DFT results

At the rev-vdW-DF2 level, Mo(PhMe) adsorbed on Mo(110) shows a net adsorbate charge (Bader partitioning of the electron density) of -1.07 e, a ΔΦ (after minus before adsorption) at one adsorbate per 1.12 nm² of -1.03 eV and an upper end of the adsorbate's harmonic vibrational spectrum of 3060 cm^-1.
At the hybrid DFT (HSE06) level, interstitial Sc in diamond cubic Si (space group Fd-3m) (charge +1, spin 1, about C3v symmetry, nucleus: Si with 4 Si at 2.35 to 2.36 Å, 5.97 Å from the atom with the most spin, mean of 3 alike) (remark: the ground state is unsure; the isotropic part lacks core polarization) shows a ²⁹Si Fermi contact term of -8.80 MHz and an anisotropic ²⁹Si hyperfine constant b (A∥ = a + 2b) of -0.18 MHz.
According to optB88-vdW//rev-vdW-DF2, CH3N(CH)NH2 on the (111) surface of rhodium (remark: the same calculation in rev-vdW-DF2 missed its lab check) has a formation energy w.r.t. CH4(g) + NH3(g) + H2(g) of 2.44 eV.
At the r²SCAN+rVV10 level, a metal-ferroelectric-metal stack of (001)-oriented Pca2_1 Hf0.5Zr0.5O2 and Co-terminated CoSi2(001) at zero bias (8 cation planes thick, ordered alloy, fluorite-type CoSi2 strained to fit the film, abrupt single-domain model, polarization counted from cubic fluorite, polarized from bottom to top, with one O moved from the film's outermost layer into the electrode at the bottom interface, one per 53 Å², neutral cell, planes counted from the interface that the polarization points away from) (remark: not checked against measurements; the electrode is strained by up to 5.1%) shows a defect-induced band shift in cation layer 7 with respect to the Fermi level of -0.04 eV and a defect-induced band shift in cation layer 8 with respect to the Fermi level of -0.01 eV.
At the rev-vdW-DF2 level, Ti(CH3C(CH2)CH3)I3 on Al-terminated Al3Ti(110) (remark: this method missed its lab check; some starts fell apart, so it may be short-lived) shows a formation energy taking Ti(s), CH4(g), HI(g) and H2(g) as the reference states of -2.51 eV.
At the r²SCAN+rVV10//rev-vdW-DF2 level, *MoOBr2 → *MoBr2 + *O on t-MoSi2(112) (tetragonal phase, Si-terminated) (remark: the same calculation in rev-vdW-DF2 missed its lab check) shows an activation energy from the adsorbed reactant of 0.36 eV.
According to r²SCAN-D4//ωB97X-D3(BJ), gaseous Al(O2CH)3 (name: tris(formato)aluminium) (remark: not checked against measurements; the ion is at best metastable) has an adiabatic electron affinity EA_ad (anion undergoes rearrangement) of -0.01 eV and an anion VDE (rearranged anion structure) of 2.54 eV.
At the r²SCAN+rVV10 level, the reaction HfCl4 → HfCl3* + Cl* at a full inhibitor layer of C6H6 (bound by C6H6 → C6H5* + ½ H2; 2.7 per nm²) on bare W(110) surface (supercell area of 1.48 nm²) (remark: not checked against measurements; from a constrained structure, not a true saddle; the top may be a constrained point on the way into the layer) shows an ETS relative to the separated reactants of -0.55 eV and a ΔE‡ shift of the TS level by the inhibitor (inhibited − uninhibited, best site on each) of 2.47 eV.
At the r²SCAN+rVV10 level, the reaction SiH3(g) + Cl* → SiH3Cl(g) (abstraction by a radical) at a surface Ge atom next to Ge on Si(001)-2x1:Cl (surface supercell of 2.36 nm²) (remark: this method missed its lab check on barriers; a barrierless path may exist) shows a barrier height referenced to the adsorbed state of 0.00 eV, an ETS relative to separated reactants of -0.15 eV, a reverse activation barrier measured from the adsorbed final state of 1.11 eV and an overall barrier height, largest energy difference between any state and a later, higher one, counting desorption of 0.25 eV.
At the DFT (r2SCAN) level, an In atom (with a share of the trapped electrons; neighbours O at 2.10, 2.18 and 2.20 Å; nearest metal Zn at 2.66 Å; 2.08 Å from the defect) at an O vacancy (charge 0; the missing O was bonded to 2 Ga and 1 Zn; nearest metals In at 2.1 Å, Zn at 2.1 Å, Ga at 2.2 Å, Ga at 2.9 Å and In at 3.2 Å) in InGaZnO4 (amorphous) (remark: a learned potential made the glass) shows an excess s-electron population in the atomic sphere over that of the same atom in the absence of the defect of 0.21.
At the rev-vdW-DF2 level, the band of the rock of CH3 bonded to Si (mixed with the antisymmetric Si-C stretch of CH3 bonded to Si; the 3rd highest in wavenumber of 3 such; 2 modes per cell) at the reacting site after the step O-H* + SiMe3(NMe2) → O-SiMe3* + HNMe2 on 4H-SiC(0001), with one OH on each top Si atom (1.0 nm² cell) (remark: not checked against measurements; an idealized termination; the product may have lower forms) shows an IR band intensity per simulation cell (electric field along the surface normal) of 0.1 km/mol.
According to r²SCAN + transition-state theory with r²SCAN vibrations, HfSi (space group Pnma) (0.2 at.% excess Si) (remark: this method missed its lab check on diffusion in compounds; a lower path may exist) has an activation energy for net-transport (non-tracer) diffusion of Si along the c axis at 300 °C of 3.34 eV, a log₁₀ of the c-axis Si diffusivity for net mass transport (not the tracer diffusivity) in cm²/s at 100 °C of -50.8, a log₁₀ of the c-axis Si diffusivity for net mass transport (not the tracer diffusivity) in cm²/s at 300 °C of -35.0, a log₁₀ of the c-axis Si diffusivity for net mass transport (not the tracer diffusivity) in cm²/s at 400 °C of -30.7, a D0,c(Si), net-transport diffusivity, not tracer of 2e-06 cm²/s and an activation volume for net-transport (non-tracer) diffusion of Si along the c axis of 1.42 atomic volumes.
According to r²SCAN molecular dynamics, one impact of a neutral 42 eV Ar atom on (0001) facet of a graphite crystal (incident along the normal, aimed at a point 0.1 Å from the highest C atom, on a line that passes 0.10 Å from C at the top and 1.36 Å from C at the top, slab at 0 K, depths below the host's highest atom, negative above it) (remark: one trajectory, not a mean) has a slab kinetic energy at 59 fs of 16.32 eV, a slab kinetic energy at 74.6 fs of 14.16 eV, a slab kinetic energy at 84.2 fs of 14.67 eV, a slab kinetic energy at 94.1 fs of 14.06 eV and a slab kinetic energy at 136.2 fs of 14.59 eV.
According to RPBE on rescaled PBEsol geometries, the (301) surface of NiAl (space group Pm-3m) (unreconstructed, vicinal to Al-ended (100), lowest-energy edge termination in PBEsol at midway chemical potentials, whose least coordinated atom is Al with 8 neighbours, with 0.5 fewer Al atoms per period than the crystal and its terraces would have) (remark: not checked against measurements) has a γ_surf (chemical potentials midway between the pure elements' limits) of 1.75 J m⁻².
According to r²SCAN+rVV10, polar orthorhombic (Pca21) HfO2 with Sm on 12.5% of the cation sites and compensating vacancies on 3.12% of the O sites (stress-free, one quasi-random Hf28Sm4O62 cell, single domain, axis 1 the long one and 3 along the polarization as counted from fluorite) (remark: not checked against measurements) has a C44 of 80 GPa, a C55 of 58 GPa and a C66 of 104 GPa.
At the RPBE on rescaled PBEsol geometries level, CoSi2(132) (unreconstructed fluorite lattice, miscut from (111), terraces capped by a whole Si-Co-Si triple layer, second most favourable edge in PBEsol with chemical potentials halfway between their limits, 5-coordinate Si as the most undercoordinated atom, bulk stoichiometry preserved) (remark: not checked against measurements) shows a γ_surf of 1.69 J m⁻².